Simulation summary

Sc₄B₃Bi (space group Cm, monoclinic)
functional: r2SCAN meta-GGA
remark: the magnetic order is undecided
magnetic moment per atom: 0.0 Bohr magnetons per atom

La₃Mn₂N₆ (space group I4/mmm, tetragonal)
functional: r2SCAN meta-GGA
calculated energy gap: 0.0 eV

lithium cobalt vanadate (LiCoVO₄) (space group C2/c, monoclinic)
functional: r²SCAN+U
calculated energy gap: 2.5 eV

Cu₃Ru₂Ta₂O₁₂ (space group Pn3̄, cubic)
functional: r²SCAN+U
remark: the magnetic order is undecided
maximum local magnetic moment: 0.99 Bohr magnetons
μ_0M_s: 0.06 T
magnitude of the spin polarisation of the Fermi-level density of states: 100 %
energy by which FM order is favored over the best competing order: -68 meV per magnetic atom